{"compound": "thortveitite-type Sc2Ge2O7", "space_group": "C2/m", "method": "r²SCANh", "calculated largest gap near E_F [eV]": 6.138, "calculated HOMO-LUMO gap [eV]": 6.138}
{"compound": "NbRh2Pd", "space_group": "P4/mmm", "system": "Zn substituting for Pd, 1 in 8", "method": "GGA-PBEsol", "average DOS within approximately ±0.4 eV of the Fermi level [states/eV per atom]": 0.579}
{"compound": "tetragonal MgHfBi", "space_group": "P4/nmm", "system": "(1 0 0) slab, thickness t = 10.8 Å", "method": "DFT-LDA", "calculated E_g [eV]": 0.00}
{"compound": "monoclinic Sc3SiSe2", "space_group": "C2/c", "method": "PET-OMat-S (machine-learned potential)", "isotropic shear modulus μ (Hill approximation) [GPa]": 49.23, "VRH-averaged elastic modulus E [GPa]": 122.3, "ν (Hill average)": 0.243, "longitudinal acoustic velocity (polycrystalline average) [km s⁻¹]": 5.798, "transverse wave speed c_T in a polycrystalline solid [km s⁻¹]": 3.380, "Debye temperature Θ_D from the average sound velocity [K]": 407.1}
{"compound": "orthorhombic UBN", "space_group": "Cmcm", "system": "(1 0 0) slab, thickness t = 7.1 Å", "method": "HSE06 hybrid DFT", "remark": "doubtful: it includes the strain energy of another functional's geometry", "E_surf [J/m2]": 2.55}
{"compound": "tetragonal CrZn8", "space_group": "I4/mmm", "method": "SevenNet-0 (machine-learned potential)", "elastic stiffness coefficient c44 [GPa]": 0.65, "frequency of the highest optical mode at Γ in the computed cell [cm-1]": 154.3, "ν (Hill average)": 0.480}
{"compound": "rhombohedral Cs3Rb2AuBi2", "space_group": "R-3m", "system": "neutral V_Rb, supercell size: 32 atoms", "method": "WC", "remark": "doubtful", "net μ_spin per cell [μB]": 0.375, "largest single-site spin moment (m_max) [μB]": 0.054}
{"compound": "tetragonal Fr2MoOCl5", "space_group": "I4mm", "system": "(1 0 0) slab, thickness t = 3.6 Å", "method": "GGA-PBEsol", "EA [eV]": 4.29}
{"compound": "monoclinic La2S3", "space_group": "C2/m", "system": "neutral V_S (site 2 of 2), 30-atom supercell, La-rich conditions", "method": "r2SCAN meta-GGA", "formation energy [eV]": 0.90}
{"compound": "hexagonal Sc3PdAl3Si2", "space_group": "P-62m", "system": "(10-10) slab, thickness t = 17.1 Å", "method": "HSE06 hybrid DFT", "calculated E_g [eV]": 0.00}
{"compound": "tetragonal K2NaSbO4", "space_group": "I-4", "system": "(1 0 0) slab, thickness t = 12.2 Å", "method": "HSE06 hybrid DFT", "calculated E_g^dir [eV]": 4.268}
{"compound": "tetragonal Au5Cu3", "space_group": "P4/mmm", "system": "Ag_Cu (site 1 of 2), 16.7% Ag-doped", "method": "GGA-PBEsol", "average DOS within approximately ±0.4 eV of the Fermi level [states/eV per atom]": 0.293}
{"compound": "monoclinic Si2SO3", "space_group": "C2", "method": "GGA-PBEsol", "Debye temperature Θ_D from the average sound velocity [K]": 454.0}
{"compound": "ZrIrSi", "system": "(100) film, about 13 Å thick, with Pb for the outermost Si", "method": "HSE06 hybrid DFT", "calculated E_g [eV]": 0.00}
{"compound": "Sn2Ge3Si7", "space_group": "Cm", "system": "Ga substituting for Ge (next to 2 Ge and 2 Si), 1 in 9", "method": "mBJ", "calculated largest gap near E_F [eV]": 0.775, "calculated HOMO-LUMO gap [eV]": 0.000}
{"compound": "SrNiH6", "space_group": "R-3m", "system": "(11-20) surface, 11.6 Å film", "method": "HSE06 hybrid DFT", "valence band maximum below the vacuum level [eV]": 6.18}